| crystal | symmetry | method | remark | result |
|---|---|---|---|---|
| half-Heusler TiPtGe | - | DFT-PBE | - | low-frequency dielectric constant 24.9 |
| hafnium tantalum carbide (HfTaC) | R3m | MS2 | - | density of electronic states g(E) within roughly 0.2 eV on either side of the Fermi level 0.593 states/eV per atom; average band velocity magnitude at E<sub>F</sub> 4.252 10⁵ m/s |
| magnesium manganese oxide (MgMnO<sub>2</sub>) | P3m1 | DFT-PBEsol | - | maximum local spin moment 4.386 μ_B |
| ScLaBiFeO<sub>6</sub> | R3 | r2SCAN+rVV10 | not the ground state | total magnetic moment per atom 0.50 μB per atom |